tetragonal Tb2InGe2 [No. 127]; DFT-r2SCAN (remark: 4f moments left out); total magnetic moment per atom: 0.00 μ_B/atom
monoclinic Na2CuAsS4 [No. 5]; DFT-r2SCAN; total magnetic moment per atom: 0.00 μ_B/atom
Bi2TeS2 [Pnma]; DFT-r2SCAN; total magnetic moment per atom: 0.00 μ_B/atom
monoclinic TiAl5 [No. 10]; DFT-r2SCAN; total magnetic moment per atom: 0.00 μ_B/atom
YB [R-3m]; r²SCAN+D4; total magnetic moment per atom: 0.00 μ_B/atom
NaDyF4 [P1]; DFT-r2SCAN (remark: 4f moments left out); total magnetic moment per atom: 0.00 μ_B/atom
MgGeTe2 [R-3m]; r²SCAN+rVV10; total magnetic moment per atom: 0.00 μ_B/atom
tetragonal Sr3BN3 [No. 123]; DFT-r2SCAN; total magnetic moment per atom: 0.00 μ_B/atom
monoclinic PbAs2Te4 [No. 12]; r²SCAN+rVV10; total magnetic moment per atom: 0.00 μ_B/atom
CaMnSiS4 [I-4]; DFT-r2SCAN; total magnetic moment per atom: 0.00 μ_B/atom
Mo4BS8Cl3 [P-6]; r²SCAN+rVV10; total magnetic moment per atom: 0.00 μ_B/atom
monoclinic Tm10AsS11 [No. 12]; DFT-r2SCAN (remark: 4f moments left out); total magnetic moment per atom: 0.00 μ_B/atom